Computed values

GaAl7N8 (Cm, #8), Si interstitial defect, chemically ordered alloy, elemental reservoirs (Δμ_i = 0 for all species) | HSE06 (remark: a lower state may be missing; not checked against measurements) | defect formation energy at mid-gap 7.43 eV | most stable charge state with the Fermi level at midgap 2 e | defect formation energy at the valence band maximum (q = +4) -2.22 eV | defect formation energy at the valence band maximum (q = +2) 2.20 eV | defect formation energy at the valence band maximum (q = 0) 9.03 eV | defect formation energy at the valence band maximum (q = -1) 13.21 eV
3C-GaP, Ni dopant on a Ga site, atoms exchanged with reservoirs of the pure elements | rev-vdW-DF2 with HSE06 band edges (remark: not checked against measurements) | defect formation energy at mid-gap 1.17 eV | most stable charge state with the Fermi level at midgap -1 e
α-GeTe, B dopant on a Te site, atoms exchanged with reservoirs of the pure elements | r2SCAN+rVV10 with HSE06 band edges (remark: not checked against measurements) | defect formation energy at mid-gap 2.30 eV | most stable charge state with the Fermi level at midgap -3 e
zinc-blende BN, Zn interstitial defect, atoms exchanged with reservoirs of the pure elements | HSE06 (remark: a lower state may be missing; not checked against measurements) | defect formation energy at mid-gap 14.75 eV | most stable charge state with the Fermi level at midgap 2 e | defect formation energy at the valence band maximum (q = +2) 8.96 eV
α-Si3N4 (P31c, #159), Mg interstitial defect, atoms exchanged with reservoirs of the pure elements | r2SCAN with HSE06 band edges (remark: a lower state may be missing; not checked against measurements) | defect formation energy at mid-gap 1.37 eV | most stable charge state with the Fermi level at midgap 2 e
GeSi3 (P-4m2, #115), Ba dopant on a Ge site, chemically ordered alloy, elemental reservoirs (Δμ_i = 0 for all species) | r2SCAN with HSE06 band edges (remark: not converged with the cell's size; not checked against measurements) | defect formation energy at mid-gap 3.36 eV | most stable charge state with the Fermi level at midgap 0.00 e
zinc-blende GeSi, C interstitial defect, atoms exchanged with reservoirs of the pure elements | rev-vdW-DF2 with HSE06 band edges (remark: a lower state may be missing; not checked against measurements) | defect formation energy at mid-gap 3.80 eV | most stable charge state with the Fermi level at midgap 0.00 e
tetragonal PbTiO3, Ru dopant on a Ti site, atoms exchanged with reservoirs of the pure elements | rev-vdW-DF2 with HSE06 band edges (remark: not checked against measurements) | defect formation energy at mid-gap 7.42 eV | most stable charge state with the Fermi level at midgap 0.00 e
ordered inverse spinel Zn2SnO4 (P4122, #91), Cl interstitial defect, atoms exchanged with reservoirs of the pure elements | HSE06 (remark: a lower state may be missing; not checked against measurements) | defect formation energy at mid-gap 3.24 eV | most stable charge state with the Fermi level at midgap 1 e | defect formation energy at the valence band maximum (q = +1) 1.57 eV | defect formation energy at the valence band maximum (q = -1) 7.20 eV
wurtzite InN, Ni interstitial defect, atoms exchanged with reservoirs of the pure elements | rev-vdW-DF2 with HSE06 band edges (remark: an unsure finite-size correction; a lower state may be missing; not checked against measurements) | defect formation energy at mid-gap 1.36 eV | most stable charge state with the Fermi level at midgap 2 e
zinc-blende AlAs (F-43m), Ga on Al's site, with the pure elements as reservoirs | r2SCAN with HSE06 band edges (remark: not checked against measurements) | defect formation energy at mid-gap 0.37 eV | most stable charge state with the Fermi level at midgap 0.00 e
alpha-Ga2O3 (R-3c), Si on O's site, with the pure elements as reservoirs | rev-vdW-DF2 with HSE06 band edges (remark: an unsure finite-size correction; not checked against measurements) | defect formation energy at mid-gap 2.64 eV | most stable charge state with the Fermi level at midgap 4 e